wurtzite GaN (P63mc), In on Ga's site next to a vacancy of N, charge 0, spin 1/2, about Cs symmetry, nucleus: N with 4 Ga at 1.93 to 1.96 Å, 3.85 Å from the atom with the most spin, mean of 2 alike by HSE06 -> a_iso(¹⁴N) 12.1 MHz, ¹⁴N dipolar HFCC A_dip (A∥ = A_iso + 2A_dip) 0.95 MHz, ¹⁴N NQCC 0.41 MHz, asymmetry parameter η 0.59, atomic spin population (Voronoi partitioning) 0.022 electrons, integrated s spin density inside the atomic PAW sphere 0.004 electrons
amorphous SiO2 with 1.4 free OH per nm², etch step (*O)2SiF2 + HF(g) + HF(g) → (*O)SiF3 + *OH + HF(g) (HF breaking the Si-O back bond, with a second HF as the proton's relay; once the site has reacted with 1 HF), at the Si that starts bonded to F at 1.58, F at 1.58, O at 1.59 and O at 1.61 Å, whose 1.59 Å bond breaks, 1.45 nm² cell by HSE06-D3(BJ)//r²SCAN+rVV10 (remark: r2SCAN+rVV10 missed its lab check on barriers; one patch of a glass that a learned potential made; one site of one small amorphous model; other bonds change too; the surface is metastable, as it has a lower form) -> energy barrier from the adsorbed reactants to the transition state 1.38 eV, barrier height relative to the separated reactants 0.46 eV
free-standing Hf0.5Zr0.5O2 slab (parent phase: polar orthorhombic Pca21, orientation: (111), cation layers: 10), P ∥ c, alt. Hf/Zr planes, F⁻ ads. on (+) face, O swapped for F on (−) face, 1 each per 45 Å² by r²SCAN+rVV10 (remark: not checked against measurements) -> cation-plane spacing d(7–8), numbered inwards from the face at the positive end of the polarisation 2.948 Å, cation-plane spacing d(8–9), numbered inwards from the face at the positive end of the polarisation 2.953 Å, cation-plane spacing d(9–10), numbered inwards from the face at the positive end of the polarisation 2.937 Å
amorphous In-Ga-Zn oxide (In:Ga:Zn = 1:1:2), Ga atom (bonded to 4 O; 2.13 Å from the defect) at an O vacancy (charge 0; the missing O was bonded to 2 Ga and 1 Zn; nearest metals Zn at 1.5 Å, Ga at 1.8 Å, Ga at 2.1 Å, Zn at 3.1 Å and Zn at 3.3 Å) by HSE06 on r²SCAN geometries (remark: such values missed their lab check; a learned potential made the glass; includes a lasting rearrangement of the glass) -> gallium-71 quadrupolar coupling C_Q 18.1 MHz
bare monoclinic HfO2(001), ordered monolayer of the thiol C6HF5S (R-SH → RS* + H*, R = pentafluorophenyl, H* on a surface anion), 3.79 molecules per nm², 2 per cell by optB88-vdW on rev-vdW-DF2 geometries (remark: this kind of calculation missed its lab check; such changes were mostly too negative; the surface may rebuild to a lower form) -> surface-dipole contribution to the work function change on coating (vacuum-level step, no band bending) 0.54 eV
W (Im-3m, No. 229), C-O interstitial pair, supercell of 108 sites, pair distance 2.24 Å, 1 shared host neighbour, C with 4 and O with 4 neighbouring W by RPBE on rescaled r²SCAN geometries (remark: not checked against measurements; the interaction reaches far, so further shells and periodic images may matter) -> binding energy (positive for attraction) -0.677 eV
gaseous Co(MeCp)(CO), name: carbonyl(methylcyclopentadienyl)cobalt by G0W0@ωB97X-D3(BJ)//ωB97X-D3(BJ) (remark: not checked against measurements) -> electron binding energy of occupied level 7, numbered downward from the highest with degenerate levels taken together 8.8 eV, electron binding energy of occupied level 8, numbered downward from the highest with degenerate levels taken together 9.1 eV, electron binding energy of occupied level 9, numbered downward from the highest with degenerate levels taken together 9.5 eV, electron binding energy of occupied level 10, numbered downward from the highest with degenerate levels taken together 10.1 eV, electron binding energy of occupied level 11, numbered downward from the highest with degenerate levels taken together 10.5 eV, electron binding energy of occupied level 12, numbered downward from the highest with degenerate levels taken together 12.4 eV
α-Al2O3 (R-3c), La on Al's site, net spin 1 μB at charge +1 and 0 μB at charge 0 by DD-r²SCAN (remark: such values missed their lab check) -> luminescence band width at 0 K for capture of an electron by the defect with charge +1 0.81 eV